[LDA] rhombohedral C6 Y1 [R-3m]: electronic DOS in a window of about ±0.2 eV centered on the Fermi energy = 0.219 states/eV per atom
[PET-MAD-S 1.6 (machine-learned potential)] orthorhombic Ag1 Au3 Ca4 P4 [Imm2]: atomic volume = 20.9 Å^3/atom
[MACE-MPA-0 (machine-learned potential)] tetragonal Cd1 Na2 Sn1 Te4 [I-4]: minimum optical phonon frequency ω_min at the Γ point (imaginary modes negative) = 30.24 cm-1
[PBEsol] tetragonal Ag4 Sb1 Sn1 [P4/mmm] (remark: without LO-TO splitting): ω_max(Γ) = 148 cm-1
[BLYP] tetragonal Co1 Pt1 Si4 [P4/mmm], at 9 gigapascals: atomic volume = 14.6 Å^3/atom
[HISS] tetragonal Hg1 Na2 Si1 Te4 [I-42m]: electron effective mass = 0.17 m₀
[PET-OMAD-S (machine-learned potential)] tetragonal Br1 Cl3 Cs1 Mg1 Rb1 [I4mm]: atomic volume = 30.5 Å^3/atom
[PBEsol] monoclinic O6 V2 Zn1 [C2], strained +3.6% in shear between [010] and [001]: minimum optical phonon frequency ω_min at the Γ point (imaginary modes negative) = 53.72 cm-1, orientationally averaged electronic relative permittivity ε_r,∞ = 4.612, mean long-wavelength refractive index = 2.148
[PBEsol] La2VNiO6 [R-3] (remark: not the ground state; without LO-TO splitting): ω_max(Γ) = 614 cm-1
[HSE06] orthorhombic As4 Ga1 In4 P1 [Imm2]: computed band gap = 0.60 eV
[optB88-vdW] Zn2GeO4 [Cmmm]: formation energy per atom = -1.62 eV per atom
[PBEsol] rhombohedral Cs2 O8 Pb1 Se2 [R-3m]: formation energy per atom = -1.26 eV per atom
[PBEsol] tetragonal Al5 As4 Sb1 [I-4m2]: minimum optical phonon frequency ω_min at the Γ point (imaginary modes negative) = 57.51 cm-1
[TPSS] cubic Co1 V1 [Pm-3m]: electronic DOS in a window of about ±0.4 eV centered on the Fermi energy = 0.970 states/eV per atom, near-E_F spin polarization = 64.18 %, largest on-site spin moment = 1.292 Bohr magnetons
[SevenNet-l3i5+D3(BJ) (machine-learned potential)] tetragonal F1 Gd1 S1 [P4/nmm]: formation energy per atom = -3.16 eV per atom
[HSE06] orthorhombic As3 Au1 In4 Sb2 [Imm2]: formation energy per atom = -0.13 eV per atom
[PET-OMAD-S (machine-learned potential)] BaPt2Zn2 [I4/mmm], +1.12% shear strain between [100] and [001]: minimum optical phonon frequency ω_min at the Γ point (imaginary modes negative) = 65.44 cm-1
[v2-sregTM] CuAu-I-type MnPd, uniaxial strain ∥ [001]: +1%: magnetization M = 0.00 μB per atom
[r2SCAN] In5Sb3S3 [Pmm2]: formation energy per atom = -0.41 eV per atom
[HSE06+D3(BJ)] monoclinic Po1 Se4 Te1 [C2]: electron effective mass = 0.12 m₀
[PBEsol] cubic Ir4 La1 Sr1 [F-43m]: computed band gap = 0.00 eV
[LDA] AgInSTe [Cc]: atomic volume = 26.9 Å^3/atom
[r²SCAN+SOC] TaZnAl [P4/nmm], on the lattice of TaAuAl: electronic DOS in a window of about ±0.2 eV centered on the Fermi energy = 0.455 states/eV per atom
[HISS+SOC] tetragonal Au1 I2 K3 [I4/mmm]: electron effective mass = 0.62 m₀